First-principles data

r2SCAN ΔSCF on r2SCAN+rVV10 geometries run on (0001)-oriented α-Al2O3 with its surface hydroxylated to 15.3 bridging OH per nm², Al atom (bonded to 3 F, and to O of the surface) of intact adsorbed AlF3, coverage = 0.73/nm2 (remark: not checked against measurements) finished: Al 2p3/2 CLS relative to Al coordinated to 3 F in an isolated AlF3 molecule = -4.05 eV, initial-state Al 2p3/2 chemical shift referenced to Al bonded to 3 F atoms in the free AlF3 molecule = -2.45 eV, final-state component ΔE_final of the Al 2p3/2 shift from Al bonded to 3 F in AlF3 gas = -1.60 eV
r2SCAN ΔSCF on r2SCAN+rVV10 geometries run on bare, unpassivated (110) RuAl, surface Al atom (bonded to 6 Ru and 4 Al, and to Cl of the adsorbate; level with the adsorbate-free surface's top heavy atom) beside reacted TiCl4 (split into Cl3Ti (on Al and Ru) and Cl (on Al and Ru)), coverage = 1.00/nm2 (remark: its lab check passed, but had no case like this; other products may be lower) finished: Al 2p3/2 core-level shift with respect to the substrate line = 0.80 eV, initial-state part of BE(Al 2p3/2) − BE(substrate Al 2p3/2) = 0.92 eV, final-state relaxation term in BE(Al 2p3/2) − BE(substrate Al 2p3/2) = -0.12 eV
PBEsol ΔSCF on r2SCAN+rVV10 geometries run on bare, unpassivated (110) NiAl, surface Al atom (bonded to 6 Ni and 2 Al, and to O of the adsorbate; 0.2 Å above the adsorbate-free surface's top heavy atom) beside intact adsorbed hexafluoroacetylacetone (enol), coverage = 1.08/nm2 (remark: its lab check passed, but had no case like this) finished: Al 2p3/2 core-level shift with respect to the substrate line = 0.42 eV